First-principles data

gallium selenide (GaSe) (C2/m); hybrid DFT (HSE06); theoretical least direct gap 2.24 eV; theoretical band gap with spin-orbit coupling 1.45 eV [measured: GaSe (phase not stated): smallest direct gap = 2.11 eV (77 K, at zone centre, electroreflectance), band gap = 2.05 eV (298 K)]
TiPaLi2Se4 (P2/m); hybrid DFT (HSE06); theoretical least direct gap 0.51 eV
rubidium tetrafluoroaluminate (RbAlF4) (I4/mcm); DFT (r2SCAN); theoretical least direct gap 8.07 eV
Pu3CaBr8 (R-3m); hybrid DFT (HSE06); theoretical least direct gap 0.87 eV
Rb2AgCdBr5 (Cmc21); hybrid DFT (HSE06); theoretical least direct gap 3.13 eV; theoretical band gap with spin-orbit coupling 3.11 eV
VCdKBr6 (C2/c); hybrid DFT (HSE06); theoretical least direct gap 2.73 eV
RbAgZnCl4 (P21/m); hybrid DFT (HSE06); theoretical least direct gap 4.59 eV; theoretical band gap with spin-orbit coupling 4.53 eV
SnCrLi2F6 (P1); hybrid DFT (HSE06); theoretical least direct gap 4.02 eV; theoretical band gap with spin-orbit coupling 4.00 eV
PtLi3O4 (P2/c); hybrid DFT (HSE06); theoretical least direct gap 1.08 eV
C26H20N6 (P-1); hybrid DFT (HSE06); theoretical least direct gap 1.74 eV; theoretical band gap with spin-orbit coupling 1.71 eV
InTiSn2Cl8 (P-1); hybrid DFT (HSE06); theoretical least direct gap 2.66 eV; theoretical band gap with spin-orbit coupling 2.59 eV
GST124 (GeSb2Te4) (R3m); GW (G0W0 from HSE06); theoretical least direct gap 0.43 eV; quasiparticle weight at valence top 0.77; quasiparticle weight at conduction bottom 0.77
YHoO2Te (P2_1/m); hybrid DFT (HSE06) (remark: 4f levels left out); theoretical least direct gap 3.18 eV; theoretical band gap with spin-orbit coupling 2.53 eV; theoretical least direct gap with spin-orbit coupling 3.10 eV
ScCuKCl6 (C2); r2SCAN+rVV10; theoretical least direct gap 1.18 eV
Li3ReH6 (Cmc21); hybrid DFT (HSE06); theoretical least direct gap 2.69 eV; theoretical band gap with spin-orbit coupling 2.48 eV; theoretical least direct gap with spin-orbit coupling 2.62 eV
IrCaSiO6 (P-31c); hybrid DFT (HSE06); theoretical least direct gap 1.79 eV
CuMgScSe3 (Cmcm); hybrid DFT (HSE06); theoretical least direct gap 1.55 eV; theoretical band gap with spin-orbit coupling 1.45 eV
Mn3CdCl8 (R-3m); hybrid DFT (HSE06); theoretical least direct gap 4.55 eV
UNaBr6 (C2); r2SCAN+U; theoretical least direct gap 1.90 eV; theoretical band gap with spin-orbit coupling 1.76 eV
AuLaOSe (Cmme); GW (G0W0 from r2SCAN); theoretical least direct gap 2.09 eV; quasiparticle weight at valence top 0.78; quasiparticle weight at conduction bottom 0.80; theoretical band gap with spin-orbit coupling 1.65 eV; theoretical least direct gap with spin-orbit coupling 1.92 eV
CaAlIO6 (P-31c); DFT (r2SCAN); theoretical least direct gap 3.93 eV; theoretical band gap with spin-orbit coupling 3.86 eV
TaBa2O5 (Pnma); DFT (r2SCAN); theoretical least direct gap 1.09 eV; theoretical band gap with spin-orbit coupling 1.09 eV
RhAg4F7 (F-43m); hybrid DFT (HSE06); theoretical least direct gap 2.30 eV; theoretical band gap with spin-orbit coupling 2.23 eV
Pt2ZnNa2O6 (C2/m); DFT (r2SCAN); theoretical least direct gap 2.47 eV; theoretical band gap with spin-orbit coupling 2.29 eV